Computed values

crystal, space group, system, method, remark, surface energy [J/m^2], lab value
La2ScInO6(0 1 0) slab, "P2_1/c, #14", d_slab = 5.9 Å, DFT (PBEsol), -, 1.1, -
β-antimony tetroxide(0 0 1) slab, "C2/c, #15", d_slab = 9.1 Å, r2SCAN meta-GGA, doubtful: it includes the strain energy of another functional's geometry, 1.4, -
cubic Ag2O, Pn-3m, "(111) surface, 10.9 Å film", PET-MAD-S 1.6 (machine-learned potential), -, 0.7, -
TiW4(0001) slab, "R-3m, #166", d_slab = 4.6 Å, revPBE, doubtful: it includes the strain energy of another functional's geometry, 3.4, -
ScLuO3(0 0 1) slab, "C2/m, #12", d_slab = 17.6 Å, DFT (PBE), -, 0.9, -
TaPbSe2, P-6m2, "(11-20) surface, 8.5 Å film", DFT (PBEsol), -, 1.0, -
PtPdSi2(0 1 0) slab, "Pmn2_1, #31", d_slab = 11.1 Å, PET-OMat-S (machine-learned potential), -, 1.4, -
Ga3Al2P4As(0 1 0) slab, "Cm, #8", d_slab = 3.9 Å, DFT (PBE), doubtful: it includes the strain energy of another functional's geometry, 0.6, -
indium(0 0 1) slab, "I4/mmm, #139", d_slab = 11.2 Å, r2SCAN meta-GGA, -, 0.4, In (I4/mmm): mean surface energy = 0.6 J/m²
PtNi2(1 0 0) slab, "I4/mmm, #139", d_slab = 4.0 Å, MEAM (force field), doubtful: the cell's symmetry or starting geometry may have kept it from a lower structure, 1.8, -
PtSeTe(11-20) slab, "P3m1, #156", d_slab = 3.9 Å, PW91, doubtful: it includes the strain energy of another functional's geometry, 0.7, -
Al3NPAs(11-20) slab, "P3m1, #156", d_slab = 7.3 Å, DFT (PBE), doubtful: it includes the strain energy of another functional's geometry, 0.4, -